formula	symmetry	method	result
Cs3SbS3	#161	DFT (PBE)	density 3.53 g/cm³; energy above competing phases 13 meV/atom; cohesive energy 2.99 eV/atom
Mg2MoO4Br2	#38	DFT (PBE)	density 2.06 g/cm³; energy above competing phases 21 meV/atom; cohesive energy 4.76 eV/atom
Y4CF6	#137	r2SCAN meta-GGA	density 4.78 g/cm³; cohesive energy 5.95 eV/atom
Ni3Fe3O8	#166	r2SCAN meta-GGA	density 5.58 g/cm³; energy above competing phases 2 meV/atom; cohesive energy 5.09 eV/atom; states at Fermi level 0.30 per eV per atom